Relaxed structures from a DFT study of Al on Si's site at the C core of the 90° Shockley partial in SiC (F-43m)

They can include metastable forms and reference structures, such as a clean host or a free molecule. Learned potentials proposed many of the starting structures, and made any amorphous part.

The host alone in the dipole's cell (288 C and 288 Si atoms), relaxed in r2SCAN:
576
Lattice="15.0888 -15.1411 0.0158 16.9147 15.1411 -0.0209 0 0 12.3218" pbc="T T T"
Si 17.458 -12.285 0.011
C 12.054 -10.414 0.01
Si 13.837 -9.778 0.009
C 8.443 -7.88 0.017
C 13.824 -7.883 0.006
Si 15.608 -7.254 0.006
C 15.645 -5.363 0.005
C 20.928 -5.382 0.006
Si 22.7 -4.787 0.022
Si 6.6 -4.694 0.011
Si 17.433 -4.734 0.003
C 22.753 -2.901 0.024
C 27.845 -2.917 0.007
C 6.524 -2.803 0.006
C 17.539 -2.845 0.001
Si 2.874 -2.195 0.011
Si 14.034 -2.197 0.002
C 2.614 -0.308 0.032
C 14.294 -0.314 0.003
Si 0.81 0.322 0.004
Si 6.05 0.361 0.017
C 16.278 2.212 -0.002
C 27.268 2.158 0.005
Si 18.08 2.843 -0.006
Si 29.044 2.83 -0.006
Si 12.824 2.898 0
C 18.153 4.734 0
C 23.549 4.683 0.028
C 12.867 4.764 0.005
Si 25.352 5.332 0.004
Si 14.629 5.378 0.002
Si 19.95 5.355 0.005
C 9.34 7.241 -0.003
C 14.636 7.255 0.006
C 19.966 7.254 0.002
Si 11.104 7.851 0.019
Si 16.4 7.888 0
Si 21.756 7.888 0.007
C 11.081 9.714 0.047
C 16.363 9.775 -0.004
C 21.731 9.79 -0.004
Si 12.827 10.355 0.005
Si 18.127 10.409 -0.007
C 18.03 12.298 -0.015
Si 14.47 12.908 -0.018
Si 10.914 0.501 0.138
Si 23.544 2.757 0.065
Si 24.523 -2.324 0.17
C 25.056 -0.5 0.606
Si 8.813 0.505 1.166
C 26.59 -0.493 1.316
C 9.41 -2.732 1.448
C 13.052 -12.935 1.546
C 14.738 -10.406 1.549
C 20.031 -10.367 1.53
Si 16.506 -9.771 1.547
C 11.13 -7.885 1.547
C 16.491 -7.885 1.545
C 21.776 -7.883 1.537
Si 12.93 -7.253 1.548
Si 18.262 -7.251 1.544
Si 23.546 -7.294 1.55
C 12.967 -5.352 1.547
C 18.293 -5.369 1.543
C 7.55 -5.296 1.547
Si 20.067 -4.754 1.545
Si 9.368 -4.66 1.508
Si 14.773 -4.729 1.546
C 20.15 -2.869 1.54
C 14.879 -2.836 1.548
Si 11.339 -2.151 1.526
Si 16.697 -2.204 1.539
C 22.172 -0.382 1.489
C 16.936 -0.318 1.526
Si 18.762 0.311 1.498
Si 30.173 0.312 1.511
C 3.26 2.229 1.533
C 13.647 2.22 1.541
C 18.961 2.2 1.528
C 8.448 2.318 1.466
Si 15.425 2.85 1.54
Si 20.795 2.805 1.533
Si 4.982 2.903 1.516
Si 10.2 2.946 1.524
C 15.495 4.737 1.542
C 20.846 4.71 1.543
C 26.244 4.668 1.539
C 10.22 4.795 1.538
Si 6.697 5.401 1.507
Si 11.989 5.38 1.544
Si 17.275 5.368 1.54
C 17.29 7.259 1.541
C 22.667 7.253 1.549
Si 13.747 7.873 1.547
Si 19.071 7.891 1.54
C 13.713 9.749 1.548
C 19.04 9.787 1.536
Si 15.462 10.395 1.536
Si 20.82 10.431 1.535
C 15.37 12.281 1.524
Si 17.109 12.93 1.523
C 16.886 14.821 1.519
Si 14.814 -12.295 1.55
Si 11.131 -9.803 1.552
Si 7.545 -7.23 1.559
C 23.542 -5.446 1.559
Si 25.292 -4.839 1.625
C 3.824 -2.813 1.555
Si 21.925 -2.273 1.553
Si 26.965 -2.329 1.555
Si 5.609 -2.144 1.568
C 5.335 -0.257 1.613
C 11.757 -0.299 1.589
Si 3.48 0.343 1.564
Si 13.5 0.329 1.559
Si 26.269 2.728 1.552
Si 22.654 5.33 1.567
C 11.989 7.243 1.556
C 25.263 -2.995 1.715
C 24.384 2.108 1.656
Si 23.92 0.232 1.869
C 9.092 -0.276 2.893
Si 8.601 -2.103 3.021
C 29.278 -0.336 3.011
Si 21.341 0.269 3.018
Si 27.401 0.265 2.963
Si 7.578 2.947 3.014
C 7.58 4.801 3.042
C 15.714 -12.926 3.089
Si 17.464 -12.286 3.092
C 12.05 -10.421 3.089
C 17.395 -10.402 3.087
Si 13.834 -9.782 3.087
Si 19.15 -9.761 3.081
C 8.442 -7.883 3.096
C 13.824 -7.887 3.086
C 19.132 -7.888 3.083
Si 15.608 -7.256 3.085
Si 20.896 -7.275 3.08
Si 10.237 -7.23 3.084
C 15.646 -5.366 3.084
C 20.904 -5.417 3.085
C 10.257 -5.301 3.071
Si 22.67 -4.846 3.092
Si 12.081 -4.703 3.087
Si 17.432 -4.735 3.083
Si 6.652 -4.636 3.093
C 22.676 -3.02 3.089
C 27.848 -2.903 3.102
C 12.165 -2.805 3.096
C 17.536 -2.848 3.08
C 6.646 -2.668 3.092
Si 2.866 -2.198 3.089
Si 14.025 -2.191 3.09
Si 19.326 -2.224 3.077
C 2.623 -0.307 3.087
C 14.297 -0.307 3.111
C 19.547 -0.335 3.056
Si 0.822 0.323 3.071
Si 10.864 0.347 3.091
Si 16.105 0.324 3.085
C 11.015 2.237 3.06
C 16.285 2.212 3.078
C 21.658 2.157 3.096
C 27.243 2.164 3.065
C 5.822 2.351 3.068
Si 18.087 2.841 3.073
Si 29.032 2.82 3.06
Si 12.79 2.855 3.076
C 12.846 4.735 3.083
C 18.159 4.735 3.078
C 23.546 4.682 3.128
Si 25.352 5.329 3.086
Si 9.342 5.399 3.073
Si 14.618 5.363 3.082
Si 19.956 5.358 3.082
C 14.629 7.244 3.085
C 9.338 7.252 3.082
C 19.977 7.265 3.08
Si 11.107 7.847 3.102
Si 16.396 7.882 3.081
Si 21.771 7.906 3.085
C 11.091 9.699 3.129
C 16.359 9.77 3.077
C 21.762 9.83 3.075
Si 12.827 10.358 3.094
Si 18.124 10.407 3.074
C 18.025 12.296 3.064
Si 14.465 12.917 3.056
Si 6.013 0.501 3.215
Si 23.533 2.758 3.185
Si 24.357 -2.348 3.267
C 23.845 -0.514 3.732
Si 8.106 0.51 4.25
C 22.305 -0.502 4.404
C 26.733 -0.38 4.548
C 8.438 2.32 4.549
C 13.038 -12.938 4.622
Si 14.808 -12.301 4.628
C 14.734 -10.409 4.629
C 20.029 -10.364 4.63
Si 11.15 -9.78 4.629
Si 16.504 -9.775 4.627
C 11.14 -7.872 4.623
C 16.489 -7.888 4.626
C 21.778 -7.881 4.621
Si 18.259 -7.255 4.623
Si 23.547 -7.284 4.637
Si 7.544 -7.231 4.637
Si 12.936 -7.248 4.625
C 12.972 -5.352 4.622
C 18.287 -5.376 4.624
C 23.544 -5.429 4.645
C 7.549 -5.3 4.633
Si 20.061 -4.767 4.623
Si 9.365 -4.662 4.623
Si 14.776 -4.73 4.624
C 20.136 -2.893 4.621
C 3.807 -2.832 4.623
C 14.886 -2.841 4.624
C 9.402 -2.734 4.619
Si 21.907 -2.329 4.611
Si 26.959 -2.272 4.632
Si 16.699 -2.204 4.621
Si 5.575 -2.145 4.628
C 16.94 -0.319 4.621
Si 3.418 0.335 4.646
Si 13.436 0.34 4.647
Si 18.742 0.315 4.603
Si 30.152 0.309 4.57
C 3.253 2.229 4.622
C 13.636 2.222 4.62
C 18.949 2.205 4.617
Si 15.423 2.847 4.617
Si 20.775 2.82 4.621
Si 26.339 2.808 4.637
Si 4.978 2.909 4.62
Si 10.194 2.901 4.598
C 15.493 4.735 4.621
C 20.84 4.72 4.627
C 26.279 4.712 4.622
C 10.215 4.767 4.609
Si 22.647 5.341 4.649
Si 6.699 5.4 4.593
Si 11.983 5.37 4.626
Si 17.274 5.365 4.619
C 11.987 7.235 4.638
C 17.289 7.256 4.62
C 22.664 7.26 4.63
Si 13.747 7.867 4.627
Si 19.069 7.886 4.62
C 13.716 9.741 4.627
C 19.036 9.78 4.613
Si 15.462 10.396 4.615
Si 20.815 10.422 4.614
C 15.369 12.286 4.602
Si 17.109 12.932 4.602
C 16.888 14.824 4.584
Si 25.301 -4.827 4.683
C 25.278 -2.975 4.74
Si 11.296 -2.153 4.651
C 5.162 -0.283 4.682
C 11.575 -0.269 4.694
C 24.557 2.142 4.741
Si 24.988 0.259 4.954
C 7.825 -0.284 5.961
Si 21.514 0.259 6.048
Si 8.319 -2.137 6.093
C 19.634 -0.338 6.102
C 29.36 -0.339 6.126
Si 27.567 0.264 6.081
C 21.69 2.158 6.138
C 5.873 2.256 6.144
Si 7.587 2.933 6.102
C 7.578 4.789 6.128
Si 9.344 5.386 6.147
C 18.03 12.298 6.146
Si 14.47 12.908 6.143
C 15.708 -12.927 6.171
Si 17.458 -12.285 6.172
C 12.054 -10.414 6.171
C 17.394 -10.398 6.168
Si 13.837 -9.778 6.17
Si 19.148 -9.743 6.163
C 8.443 -7.88 6.177
C 13.824 -7.883 6.167
C 19.137 -7.87 6.163
Si 15.608 -7.254 6.167
Si 20.906 -7.255 6.162
Si 10.241 -7.239 6.164
C 15.645 -5.363 6.166
C 20.928 -5.382 6.167
C 10.272 -5.327 6.151
Si 22.7 -4.787 6.183
Si 6.6 -4.694 6.172
Si 12.091 -4.715 6.162
Si 17.433 -4.734 6.164
C 22.753 -2.901 6.184
C 27.845 -2.917 6.168
C 6.524 -2.803 6.167
C 12.195 -2.823 6.161
C 17.539 -2.845 6.162
Si 2.874 -2.195 6.172
Si 14.034 -2.197 6.163
Si 19.337 -2.221 6.153
C 2.614 -0.308 6.193
C 14.294 -0.314 6.164
Si 0.81 0.322 6.165
Si 16.093 0.323 6.152
Si 6.05 0.361 6.178
C 16.278 2.212 6.159
C 27.268 2.158 6.166
C 11.071 2.346 6.153
Si 18.08 2.843 6.155
Si 23.544 2.757 6.226
Si 29.044 2.83 6.154
Si 12.824 2.898 6.16
C 18.153 4.734 6.161
C 23.549 4.683 6.189
C 12.867 4.764 6.166
Si 25.352 5.332 6.165
Si 14.629 5.378 6.163
Si 19.95 5.355 6.165
C 9.34 7.241 6.158
C 14.636 7.255 6.166
C 19.966 7.254 6.163
Si 11.104 7.851 6.18
Si 16.4 7.888 6.16
Si 21.756 7.888 6.167
C 11.081 9.714 6.208
C 16.363 9.775 6.157
C 21.731 9.79 6.157
Si 12.827 10.355 6.166
Si 18.127 10.409 6.154
Si 24.523 -2.324 6.331
Si 10.914 0.501 6.299
C 25.056 -0.5 6.767
Si 8.813 0.505 7.327
C 26.59 -0.493 7.477
C 9.41 -2.732 7.609
C 22.172 -0.382 7.65
C 8.448 2.318 7.627
C 13.052 -12.935 7.707
Si 14.814 -12.295 7.711
C 14.738 -10.406 7.71
C 20.031 -10.367 7.691
Si 11.131 -9.803 7.713
Si 16.506 -9.771 7.708
C 11.13 -7.885 7.708
C 16.491 -7.885 7.706
C 21.776 -7.883 7.698
Si 12.93 -7.253 7.709
Si 18.262 -7.251 7.705
Si 23.546 -7.294 7.711
Si 7.545 -7.23 7.72
C 12.967 -5.352 7.708
C 18.293 -5.369 7.704
C 23.542 -5.446 7.72
C 7.55 -5.296 7.708
Si 20.067 -4.754 7.706
Si 9.368 -4.66 7.669
Si 14.773 -4.729 7.707
C 20.15 -2.869 7.7
C 3.824 -2.813 7.716
C 14.88 -2.836 7.709
Si 21.925 -2.273 7.714
Si 26.965 -2.329 7.716
Si 11.339 -2.151 7.687
Si 16.697 -2.204 7.7
Si 5.609 -2.144 7.729
C 11.757 -0.299 7.75
C 16.937 -0.318 7.687
Si 3.48 0.343 7.725
Si 13.5 0.329 7.72
Si 18.762 0.311 7.659
Si 30.173 0.312 7.672
C 3.26 2.229 7.694
C 13.647 2.22 7.702
C 18.961 2.2 7.689
Si 26.269 2.728 7.713
Si 15.425 2.85 7.701
Si 20.795 2.805 7.694
Si 4.982 2.903 7.677
Si 10.2 2.946 7.685
C 15.495 4.737 7.703
C 20.846 4.71 7.703
C 26.244 4.668 7.7
C 10.22 4.795 7.699
Si 22.654 5.33 7.728
Si 6.697 5.401 7.668
Si 11.989 5.38 7.705
Si 17.275 5.368 7.701
C 11.989 7.243 7.717
C 17.29 7.259 7.702
C 22.667 7.253 7.71
Si 13.747 7.873 7.708
Si 19.071 7.891 7.701
C 13.713 9.749 7.709
C 19.04 9.787 7.697
Si 15.462 10.395 7.697
Si 20.82 10.431 7.696
C 15.37 12.281 7.685
Si 17.109 12.93 7.684
C 16.886 14.821 7.679
Si 25.292 -4.839 7.786
C 5.335 -0.257 7.774
C 24.384 2.108 7.817
C 25.263 -2.995 7.876
Si 23.92 0.232 8.03
C 9.092 -0.276 9.054
Si 27.401 0.265 9.124
C 15.714 -12.926 9.25
C 12.05 -10.421 9.25
C 17.395 -10.402 9.248
Si 13.834 -9.782 9.248
Si 19.15 -9.761 9.242
C 13.824 -7.887 9.247
C 19.132 -7.888 9.243
Si 15.608 -7.256 9.246
Si 20.896 -7.275 9.241
Si 10.237 -7.23 9.245
C 15.646 -5.366 9.245
C 20.904 -5.417 9.246
C 10.257 -5.301 9.232
Si 12.081 -4.703 9.248
Si 17.432 -4.735 9.244
C 17.536 -2.848 9.241
Si 2.866 -2.198 9.25
Si 19.326 -2.224 9.238
Si 8.601 -2.103 9.182
C 2.623 -0.307 9.248
C 19.547 -0.335 9.217
C 29.278 -0.336 9.172
Si 0.822 0.323 9.231
Si 16.105 0.324 9.246
Si 21.341 0.269 9.179
C 11.015 2.237 9.22
C 16.285 2.212 9.239
C 27.243 2.164 9.226
C 5.822 2.351 9.229
Si 18.087 2.841 9.234
Si 29.032 2.82 9.221
Si 7.578 2.947 9.175
Si 12.79 2.855 9.237
C 12.846 4.735 9.244
C 18.159 4.735 9.239
C 7.58 4.801 9.203
Si 25.352 5.329 9.247
Si 9.342 5.399 9.234
Si 14.618 5.363 9.243
Si 19.956 5.358 9.243
C 14.629 7.244 9.246
C 9.338 7.252 9.243
C 19.977 7.265 9.241
Si 16.396 7.882 9.241
Si 21.771 7.906 9.246
C 16.359 9.77 9.237
C 21.762 9.83 9.236
Si 18.124 10.407 9.234
C 18.025 12.296 9.225
Si 14.465 12.917 9.217
Si 17.464 -12.286 9.253
C 8.442 -7.883 9.257
Si 22.67 -4.846 9.253
Si 6.652 -4.636 9.254
C 22.676 -3.02 9.25
C 27.848 -2.903 9.263
C 12.165 -2.805 9.257
C 6.646 -2.668 9.252
Si 14.025 -2.191 9.251
C 14.297 -0.307 9.272
Si 10.864 0.347 9.252
C 21.658 2.157 9.257
Si 23.533 2.758 9.346
C 23.546 4.682 9.289
Si 11.107 7.847 9.263
C 11.091 9.699 9.29
Si 12.827 10.358 9.255
Si 24.357 -2.348 9.428
Si 6.013 0.501 9.376
C 23.845 -0.514 9.893
Si 8.106 0.51 10.411
C 22.305 -0.502 10.565
C 26.733 -0.38 10.709
Si 30.152 0.309 10.731
C 8.438 2.32 10.71
C 16.888 14.824 10.745
C 13.038 -12.938 10.783
Si 14.808 -12.301 10.789
C 14.734 -10.409 10.79
C 20.029 -10.364 10.791
Si 11.15 -9.78 10.79
Si 16.504 -9.775 10.788
C 11.14 -7.872 10.784
C 16.489 -7.888 10.787
C 21.778 -7.881 10.782
Si 18.259 -7.255 10.784
Si 23.547 -7.284 10.798
Si 7.544 -7.231 10.798
Si 12.936 -7.248 10.786
C 12.972 -5.352 10.783
C 18.287 -5.376 10.785
C 23.544 -5.429 10.805
C 7.549 -5.3 10.794
Si 20.061 -4.767 10.784
Si 25.301 -4.827 10.844
Si 9.365 -4.662 10.784
Si 14.776 -4.73 10.785
C 20.136 -2.893 10.782
C 3.807 -2.832 10.784
C 14.886 -2.841 10.785
C 9.402 -2.734 10.78
Si 21.907 -2.329 10.772
Si 26.959 -2.272 10.793
Si 11.296 -2.153 10.812
Si 16.699 -2.204 10.782
Si 5.575 -2.145 10.789
C 5.162 -0.283 10.843
C 16.94 -0.319 10.782
Si 3.418 0.335 10.807
Si 13.436 0.34 10.808
Si 18.742 0.315 10.764
C 3.253 2.229 10.783
C 13.636 2.222 10.781
C 18.949 2.205 10.778
Si 15.423 2.847 10.778
Si 20.775 2.82 10.782
Si 26.339 2.808 10.798
Si 4.978 2.909 10.781
Si 10.194 2.901 10.759
C 15.493 4.735 10.782
C 20.84 4.72 10.788
C 26.279 4.712 10.783
C 10.215 4.767 10.77
Si 22.647 5.341 10.81
Si 6.698 5.4 10.754
Si 11.983 5.37 10.787
Si 17.274 5.365 10.78
C 11.987 7.235 10.799
C 17.289 7.256 10.781
C 22.664 7.26 10.791
Si 13.747 7.867 10.788
Si 19.069 7.886 10.781
C 13.716 9.741 10.788
C 19.036 9.78 10.774
Si 15.462 10.396 10.776
Si 20.815 10.422 10.775
C 15.369 12.286 10.763
Si 17.109 12.932 10.763
C 25.278 -2.975 10.901
C 11.575 -0.269 10.855
C 24.557 2.142 10.902
Si 24.988 0.259 11.115
C 7.825 -0.284 12.122
Si 21.514 0.259 12.209
Si 27.567 0.264 12.242
C 15.708 -12.927 12.331
C 17.394 -10.398 12.329
Si 19.148 -9.743 12.324
C 19.137 -7.87 12.324
Si 20.906 -7.255 12.323
Si 10.241 -7.239 12.325
C 10.272 -5.327 12.312
Si 12.091 -4.715 12.323
C 12.195 -2.823 12.322
Si 19.337 -2.221 12.314
Si 8.319 -2.137 12.254
C 19.634 -0.338 12.263
C 29.36 -0.339 12.287
Si 16.093 0.323 12.313
C 21.69 2.158 12.299
C 5.873 2.256 12.305
C 11.071 2.346 12.314
Si 7.587 2.933 12.263
C 7.578 4.789 12.289
Si 9.344 5.386 12.308
